Computed values

## Er2CuAl3 (R-3m), +0.8% uniaxial strain along [0001]
DFT-LDA results
net magnetic moment μ: 0.81 μB per atom

## orthorhombic Sb₂TiFeO₆ (Pmm2, orthorhombic)
r2SCAN meta-GGA results
remark: not the ground state
net magnetic moment μ: 0.40 μB per atom

## tetragonal CaBeTiPb₂ (P4/nmm, tetragonal)
DFT (PBE) results
remark: doubtful
net magnetic moment μ: 0.28 μB per atom

## orthorhombic K₃VSi₂O₇ (Cmcm, orthorhombic)
PBE+U results
net magnetic moment μ: 0.15 μB per atom